Simulation summary

r2SCAN gives interstitial C at the coincidence interface of Si-terminated CoSi2(111) with β-Si3N4(0001) (one solute per 0.49 nm² of interface, lattice-matched at 4:1 surface cells with a 0° twist, mismatch strain of -1.2% and -1.2% taken up by Si3N4) (remark: not checked against measurements; an idealized interface, with no sites tried inside the Si3N4; it's nearly two separate defects in one place; depends on the coverage, as the cell is narrow; the fracture surfaces are metastable) a free-surface segregation energy from its most stable form, which pushes one Co off its site into an interstice, in bulk CoSi2 (negative if bound) (solute on the CoSi2 fracture surface) of -0.61 eV.
r2SCAN predicts that an interstitial B atom at the commensurate interface between the Si-terminated (111) surfaces of CoSi2 and 3C-SiC (one solute per 1.10 nm² of interface, lattice-matched at 9:13 surface cells with a 13.9° twist, mismatch strain of 1.5% and 1.5% taken up by SiC) (remark: not checked against measurements; an idealized interface, with no sites tried inside the SiC; it's nearly two separate defects in one place; on the faces it's nearly two separate defects) has a free-surface segregation energy from its most stable form, which pushes one Co off its site into an interstice, in bulk CoSi2 (negative if bound) (solute on the CoSi2 fracture surface) of -0.97 eV.
r2SCAN predicts that interstitial N at the coincidence interface of Si-terminated CoSi2(111) with bcc Ta(110) (one solute atom per 1.22 nm², matched at 5:8 surface cells, rotated by 24.7°, Ta strained by 0.5% and -1.5%) (remark: not checked against measurements; an idealized interface, with no sites tried inside the Ta; the conductor would break within itself first) has a free-surface segregation energy from its most stable form, which pushes one Co off its site into an interstice, in bulk CoSi2 (negative if bound) (solute on the Ta fracture surface) of -4.57 eV.